## TiNi2AuZn2 in P4mm
DFT (PBE) results
lattice constant a: 2.956 Å
lattice constant c: 9.531 Å
density: 9.829 g/cm³
mean distance to the nearest neighbour: 2.570 Å
shortest distance between two atoms: 2.511 Å

## Ga5AlN6 in P3m1, Si substituting for Ga (site 2 of 5), 6.67% Si
DFT (PBEsol) results
lattice constant a: 3.171 Å
lattice constant c: 15.48 Å
mean distance from the doped site to its 4 nearest neighbours: 1.782 Å
change in volume per atom: 0.080 %

## rhombohedral aluminum carbide in R-3m, Zn$_{Al}$ defect (site 1 of 2), 1 out of 16
r2SCAN meta-GGA results
lattice constant a: 3.334 Å
lattice constant c: 25.11 Å
mean distance from the doped site to its 4 nearest neighbours: 2.081 Å
change in volume per atom: 0.710 %

## SrCd in Pm-3m, Zr$_{Sr}$ defect, dopant: Zr, 12.5%
r2SCAN meta-GGA results
lattice constant a: 3.963 Å
mean distance from the doped site to its 8 nearest neighbours: 3.097 Å
change in volume per atom: -5.672 %